First-principles data

[binary-encounter-Bethe (BEB) theory on G0W0 levels//ωB97X-D3(BJ)] gaseous FeCl, name: iron monochloride (remark: not checked against measurements; a ground state's spin is unsure): total electron-impact ionization cross section at 70 eV = 7.49 Å², total electron-impact ionization cross section at 100 eV = 7.26 Å², total electron-impact ionization cross section at 200 eV = 5.90 Å², total electron-impact ionization cross section at 500 eV = 3.64 Å², total electron-impact ionization cross section at 1000 eV = 2.27 Å²
[binary-encounter-Bethe (BEB) theory on G0W0 levels//ωB97X-D3(BJ)] gaseous Co(EtCp)F, name: (ethylcyclopentadienyl)fluorocobalt (remark: not checked against measurements): total electron-impact ionization cross section at 70 eV = 20.9 Å², total electron-impact ionization cross section at 100 eV = 21.0 Å², total electron-impact ionization cross section at 200 eV = 17.7 Å², total electron-impact ionization cross section at 500 eV = 11.0 Å², total electron-impact ionization cross section at 1000 eV = 6.83 Å²
[binary-encounter-Bethe (BEB) theory on Hartree-Fock orbitals with an ωB97M-V threshold] gaseous BMe3(thf), name: trimethyl(tetrahydrofuran)boron (remark: not checked against measurements): total electron-impact ionization cross section at 70 eV = 22.1 Å², total electron-impact ionization cross section at 100 eV = 21.7 Å², total electron-impact ionization cross section at 200 eV = 17.3 Å², total electron-impact ionization cross section at 500 eV = 10.2 Å², total electron-impact ionization cross section at 1000 eV = 6.18 Å²
[binary-encounter-Bethe (BEB) theory on G0W0 levels//ωB97X-D3(BJ)] gaseous TiHCl2, name: dichlorohydridotitanium (remark: not checked against measurements): total electron-impact ionization cross section at 70 eV = 10.8 Å², total electron-impact ionization cross section at 100 eV = 10.4 Å², total electron-impact ionization cross section at 200 eV = 8.18 Å², total electron-impact ionization cross section at 500 eV = 4.76 Å², total electron-impact ionization cross section at 1000 eV = 2.88 Å²
[binary-encounter-Bethe (BEB) theory on Hartree-Fock orbitals with an ωB97M-V threshold] gaseous MgCp(SiH3), name: (cyclopentadienyl)(silyl)magnesium (remark: not checked against measurements): total electron-impact ionization cross section at 70 eV = 17.9 Å², total electron-impact ionization cross section at 100 eV = 16.9 Å², total electron-impact ionization cross section at 200 eV = 12.9 Å², total electron-impact ionization cross section at 500 eV = 7.31 Å², total electron-impact ionization cross section at 1000 eV = 4.37 Å²
[binary-encounter-Bethe (BEB) theory on G0W0 levels//ωB97X-D3(BJ)] gaseous GaH(OH), name: hydrido(hydroxo)gallium (remark: not checked against measurements): total electron-impact ionization cross section at 70 eV = 5.79 Å², total electron-impact ionization cross section at 100 eV = 5.77 Å², total electron-impact ionization cross section at 200 eV = 4.89 Å², total electron-impact ionization cross section at 500 eV = 3.16 Å², total electron-impact ionization cross section at 1000 eV = 2.04 Å²
[binary-encounter-Bethe (BEB) theory on G0W0 levels//ωB97X-D3(BJ)] gaseous TeHEt, name: ethylhydridotellurium (remark: not checked against measurements): total electron-impact ionization cross section at 70 eV = 12.2 Å², total electron-impact ionization cross section at 100 eV = 11.3 Å², total electron-impact ionization cross section at 200 eV = 8.45 Å², total electron-impact ionization cross section at 500 eV = 4.73 Å², total electron-impact ionization cross section at 1000 eV = 2.81 Å²